{"formula": "gray antimony (Sb)", "case": "initial structure: R3̄m", "xc": "PBE+D3(BJ)", "remark": "doubtful", "average DOS within approximately ±0.4 eV of the Fermi level [states/eV per atom]": 0.205, "structural energy difference relative to the Pm3̄m form [meV/atom]": -10.24}